Formula  Space group  Theory  Mean atomic volume [Å^3/atom]
half-Heusler MgCuBi  F$\bar{4}$3m, cubic  r2SCAN  21.5
LuAlTa$_2$O$_8$  P2, monoclinic  MACE-MPA-0 (machine-learned potential)  11.6